crystal  symmetry  case  theory  remark  result
bare (100) face of TiN  -  reaction Ru(dmbd)(CO)3 → Ru(dmbd)(CO)2* + CO* (Ru(dmbd)(CO)3 = tricarbonyl(2,3-dimethylbutadiene)ruthenium) at a full inhibitor layer of trimethoxy(propyl)silane (bound by Si(nPr)(OMe)3 → SiC5H13O2* + CH3O*; 1.7 per nm²), A = 1.78 nm² per cell  optB88-vdW//r2SCAN+rVV10  not checked against measurements; an unconfirmed saddle; its electronic state is in doubt  activation energy Ea referenced to the adsorbed state 1.50 eV
the reaction CHCCCH2CHC* → CCHCH2CC* + CH* on Ir(111)  -  -  optB88-vdW//rev-vdW-DF2  not checked against measurements  reaction energy E_rxn, non-interacting separate adsorbates -0.11 eV
Si(100)-(2×1) slab fully H-capped at the dimers, one H per dimer atom  -  etch step H2O2(g) → H2O (near the surface, with no covalent bond to it) + O (on its neighbour Si), with the surface's Si-Si parted (the first reaction of H2O2 near the C-Si dimer bond of (*Si)2(*SiH)CH; C in place of the reacting Si atom), surface area of 1.18 nm² per cell  transition-state theory on rev-vdW-DF2//r2SCAN+rVV10  r2SCAN+rVV10 missed its lab check on barriers; another bond may react more easily  log10 of the rate per empty site in s⁻¹ for gas-phase reactant at 1 Torr crossing the barrier at 25 °C 0.9; log10 of the rate per empty site in s⁻¹ for gas-phase reactant at 1 Torr crossing the barrier at 250 °C 1.5; log10 of the rate per empty site in s⁻¹ for gas-phase reactant at 1 Torr crossing the barrier at 600 °C 2.1; common logarithm of the elementary-step rate constant in s⁻¹ at 25 °C, referenced to the adsorbed state 5.6; common logarithm of the elementary-step rate constant in s⁻¹ at 250 °C, referenced to the adsorbed state 8.3; common logarithm of the elementary-step rate constant in s⁻¹ at 600 °C, referenced to the adsorbed state 9.8
(101) face of alpha-cristobalite SiO2 carrying 4.9 hydroxyls per square nanometre as single silanols  -  B atom (bonded to 3 Cl, and to O of the surface) of intact adsorbed BCl3, θ = 0.61 nm⁻²  r2SCAN+rVV10  -  distance from B to its nearest bonded Cl neighbour 1.81 Å; maximum bond distance r_max(B–Cl) 1.85 Å; adsorbate–surface B–O bond length 1.57 Å; vertical distance above the highest heavy atom of the adsorbate-free surface 1.4 Å
NH3_ads → NH2_ads + H_ads on silicon-terminated CoSi2(111)  -  -  harmonic transition-state theory on rev-vdW-DF2  this method missed its lab check on barriers; a stray imaginary mode, so a lower structure may lie near  log10 of the forward rate constant in s⁻¹ at 200 °C 5.4; log10 of the forward rate constant in s⁻¹ at 300 °C 6.8; log10 of the forward rate constant in s⁻¹ at 400 °C 7.7; log10 of the reverse rate constant in s⁻¹ at 300 °C, per site at unit coverages 3.8; log10 of the reaction probability per incident gas molecule at 300 °C -1.9
decomposition of surface-bound CHCHCCH2O to surface-bound CCHCCH2O and hydrogen adatom on Ru(10-11)  -  -  r2SCAN+rVV10//rev-vdW-DF2  the same calculation in rev-vdW-DF2 missed its lab check  activation energy from the adsorbed reactant 0.68 eV
amorphous HfO2 with 6.7 OH per nm²  -  reaction O-H* + Si(nPr)(OMe)3 → O-Si(nPr)(OMe)2* + MeOH (Si(nPr)(OMe)3 = trimethoxy(propyl)silane), 1.19 nm² cell  optB88-vdW//r2SCAN+rVV10  not checked against measurements; one patch of a glass that a learned potential made; other bonds change too  E(adsorbed products) − E(separated reactants) -1.63 eV; reaction energy including product desorption, relative to the separated reactants -0.84 eV; desorption energy of the gaseous by-product 0.78 eV
aqueous cleavage of the In-O bond of In(OH)2(H2O)-OZn(OH)(H2O)2 (a cluster model of an oxide of In, Ga, Zn or Sn, such as IGZO or ITO) by HF  -  3 additional explicit water molecules, 1 M etchant, pathway in which the metal first binds the incoming group  PBE0-D3(BJ)/SMD//B3LYP-D4  this method missed its lab check; the metal has fewer neighbors than in many solids, so may react far more easily than its film; the metal may hold too few waters; ωB97M-V's barriers on metals are below measured ones; forms with a further bridge, which can be much lower, were left out  free energy of activation ΔG_act (25 °C, max. rise from reactants or any prior minimum) 33.5 kJ/mol; log10 of the Eyring rate constant per bond (s⁻¹) at 25 °C and 1 M etchant 6.9
pair of neutral V and Au atoms in vacuum  -  lowest-lying state found, central collision (b = 0), energy in the centre-of-mass frame  scalar-relativistic PBE0  not checked against measurements  internuclear separation at closest approach for E = 1 eV 1.876 Å; internuclear separation at closest approach for E = 3 eV 1.777 Å; internuclear separation at closest approach for E = 10 eV 1.588 Å; internuclear separation at closest approach for E = 30 eV 1.359 Å; internuclear separation at closest approach for E = 100 eV 1.094 Å; internuclear separation at closest approach for E = 300 eV 0.865 Å
low-density amorphous InGaZnO4 (5.24 g/cm³)  -  O atom (bonded to 2 In, 1 Ga and 1 Zn; 3.70 Å from the defect) at an O vacancy (charge 0; the missing O was bonded to 2 In and 1 Ga; nearest metals In at 2.4 Å, In at 2.5 Å, Ga at 3.1 Å, Ga at 3.4 Å and In at 3.5 Å)  LAK on r2SCAN geometries  such values missed their lab check; a learned potential made the glass  ¹⁷O quadrupole coupling constant (C_Q) -3.94 MHz
a-In–Ga–Zn–O with cation ratio In:Ga:Zn = 4:2:3  -  O atom (bonded to 2 In and 1 Ga; 3.14 Å from the defect) at an O vacancy holding one H (charge -1; as H on metal; the missing O was bonded to 1 In, 1 Ga and 2 Zn; nearest metals Zn at 1.6 Å, In at 2.0 Å, In at 2.2 Å, Zn at 2.3 Å and Ga at 3.0 Å)  HSE06 on r2SCAN geometries  such values missed their lab check; a learned potential made the glass; it may ionize in a larger cell; metals trap two of the electrons, and in HSE06 such forms are almost never as stable as charge +1  ¹⁷O quadrupole coupling constant (C_Q) 6.07 MHz
Ni in place of one Mo atom 4.4 Å below the Mo(110) surface  -  -  RPBE on rescaled rev-vdW-DF2 geometries  the same calculation in rev-vdW-DF2 missed its lab check on pure metals  energy of substituting an atom from ferromagnetic solid nickel for molybdenum, with the removed atom going to solid molybdenum 0.81 eV
O vacancy in the vicinity of the a-In3GaZn2O8/a-Al2O3 interface  -  5.2 Å into the amorphous Al2O3 from interface 1, total charge +1, reaction: H in the O vacancy → the vacancy + H on a nearby anion  r2SCAN + harmonic transition-state theory  one path at one site in one model; only H's modes are counted; no tunnelling; not checked against measurements  KIE (kH/kD) of the forward reaction at 125 °C 1.5; KIE (kH/kD) of the forward reaction at 400 °C 1.4; factor by which the reverse reaction is faster with hydrogen than with deuterium at 125 °C 3.7; factor by which the reverse reaction is faster with hydrogen than with deuterium at 400 °C 2.3
WHCl2 + Cl⁻ channel of DEA to gaseous WHCl3  -  -  r2SCAN-D4//ωB97X-D3(BJ)  not checked against measurements  thermochemical threshold at 0 K 0.87 eV
wurtzite BeO  P63mc  interstitial H atom (H_i), charge +1, C3v symmetry, local vibrational mode: the only one, mainly a stretch of O-H  r2SCAN  -  v = 0 → 1 transition wavenumber in this mode's one-dimensional anharmonic potential 3736 cm^-1; anharmonic first-overtone frequency 7338 cm^-1; anharmonic fundamental wavenumber with deuterium substituted for hydrogen 2738 cm^-1; frequency ratio r = ω_H/ωD including anharmonicity 1.365; (ν_anh − ν_harm)/ν_harm -3.5 %
the Σ7 (21-30)[0001] symmetric tilt grain boundary in hcp Re  -  -  r2SCAN  -  distance from the center of the largest interstitial hole to the nearest nucleus 2.01 Å
wurtzite GaN  P63mc  Sc at the Ga position adjacent to a missing N atom (Sc_Ga–v_N), total magnetization (μB): 0 for q = +3, 1 for q = +2, metastable minimum for q = +2  DD-r2SCAN  the pair isn't bound at some charges; one vibration describes it poorly; such barriers missed their lab check, and real ones can be far lower  Eb (Marcus), electron capture, q = +3 0.98 eV; classical hole trapping barrier from configuration-coordinate potential energy curves, defect charge +2 before capture 0.08 eV; Marcus barrier for valence-band hole capture by the +2 charge state 0.04 eV
substitutional P at the Al site 2.5 Å below the Al/Sc-terminated Al3Sc(111) surface  -  -  BEEF-vdW on rescaled rev-vdW-DF2 geometries  the same calculation in rev-vdW-DF2 missed its lab check on pure metals  substitutional impurity formation energy (μ_P set by gaseous PH3 minus 3/2 H2, μ_Al by bulk solid Al) -0.39 eV; segregation energy relative to the equivalent site 4.9 Å below the surface (negative if this site is favored) -0.29 eV
the gas-phase dissociative ionization e⁻ + NbOCl3 → NbCl3 + O⁺ + 2 e⁻  -  -  r2SCAN-D4//ωB97X-D3(BJ)  not checked against measurements  thermochemical threshold at 0 K 21.36 eV
the gas-phase ion-pair formation e⁻ + SiBr2I → SiBrI⁺ + Br⁻ + e⁻  -  -  B2GP-PLYP-D3(BJ)//ωB97X-D3(BJ)  not checked against measurements  thermochemical threshold at 0 K 7.87 eV
reaction PF2Cl⁺(g) → PF2(g) + Cl⁺(g)  -  -  ωB97M-V//ωB97X-D3(BJ)  not checked against measurements  dissociation energy at 0 K 6.04 eV
cerium-doped HfO2 in the polar Pca2_1 phase, Ce on 6.25% of cation sites  -  (001) thin film under +2% biaxial strain, one quasirandom Hf30Ce2O64 supercell  r2SCAN+rVV10  -  mean qB(Ce) 2.42 e; mean qB(Hf) 2.73 e; mean qB(O) -1.36 e
gas-phase dissociation PH2(SMe) → PH(SMe) + H  -  -  r2SCAN-D4//ωB97X-D3(BJ)  not checked against measurements  bond dissociation energy at 0 K 2.97 eV
B1 TaC  -  O interstitial migration, path: the lowest for long-range travel  RPBE  not checked against measurements  migration barrier 0.88 eV; volume of migration, defined as +∂Em/∂p -0.7 Å³; slope of migration energy vs. tensile biaxial strain in the (001) plane 22 meV/%; change in migration barrier per unit tensile strain, uniaxial stress along [100] 9 meV/%
HfO2/SiO2 on Si(001) (model 2)  -  mean line of the regular Si atoms inside the amorphous SiO2 on the channel's upper face in a stack  HSE06 ΔSCF  one small model of the interface; the frozen core made Si's shifts 12% too large in test molecules; includes this model's interface dipole  core-level shift (CLS) of Si 2p from its mean binding energy at interior sites of the silicon layer 4.05 eV
aqueous cleavage of the Si-N bond of Si(NH2)3-NH2 (a cluster model of silicon nitride) by HO2⁻ (keeping its O-O bond)  -  1 M etchant, 3 more waters treated explicitly, associative channel  r2SCAN-D4/SMD//B3LYP-D4  this method missed its lab check; the change with temperature is unreliable; ωB97M-V's Si-N barriers are far below those from measured etch rates  log10 of the Eyring rate constant per bond (s⁻¹) at 80 °C and 1 M etchant 4.9
gaseous Ge(OH)(OiPr)  -  name: hydroxo(isopropoxo)germanium  ωB97X-D3(BJ)  -  ZPE correction 3.058 eV
one nitrogen atom per cell adsorbed on CsCl-type IrAl(110)  -  surface area per cell: 101 Å²  r2SCAN  not checked against measurements; a wider cell would probably scatter more  share of surface-reflected electrons that conserve k∥ 0.92; probability of electron reflection into another band 0.06
zincblende SiGe  -  Tc at the Si position (Tc_Si), alloy with ordered site occupancy, spin-only moment 2 μ_B at charge state +1, 1 μ_B at charge state 0  HISS  such values missed their lab check  0 K emission peak width (FWHM) for capture of a CBM electron by the +1 charge state 0.11 eV; emission bandwidth at 0 K for hole capture by a center of charge 0 0.10 eV
hydrogenated amorphous carbon (a-C:H) with 36% H (modelled as C96H54)  -  one HCl molecule, at one cell's bottleneck, in a ring of 25 C atoms, centred 1.47 Å from the nearest atom of the undisturbed glass, closest contact H to H 1.94 Å  rev-vdW-DF2 on r2SCAN+rVV10 geometries  not checked against measurements; the glass is a bond-switching model; for the intact gas, which may also react with the glass  activation energy for permeation, from the gas phase to the top of the easiest path through the glass 2.22 eV; energy barrier for diffusion along the easiest path through the glass (highest point minus lowest-energy site) 1.97 eV
Ta  Im-3m  ledge along [1-10] on the (110)-oriented surface, vicinal model: unreconstructed (7 7 -2), single-height steps, terrace width = 11.5 Å  LDA on rescaled PBEsol geometries  the same calculation in r2SCAN+rVV10 missed its lab check  step formation energy E_step per unit cell along the step 922 meV; formation energy per unit length of step edge 200.1 meV/Å
reconstructed, initially clean β-Ga2O3(010) slab with 2 F substituted for each of 7.3 O atoms per nm²  -  removal of one surface atom as GaF3(g), surface area of 1.37 nm² per cell  HSE06//r2SCAN+rVV10  not checked against measurements; a rebuilt layer, which a real surface needn't reach; an upper bound  removal energy of the most easily removed site found, with surface species providing any ligands 3.99 eV